According to PBEsol, trigonal TiTa3Co7Cu (P3m1, trigonal) has a mean atomic volume of 12 Å3/atom.